{"compound": "the gas-phase dissociation COI2 → CI2 + O", "method": "PBE0-D3(BJ)//ωB97X-D3(BJ)", "remark": "not checked against measurements", "D_0 [eV]": 7.39}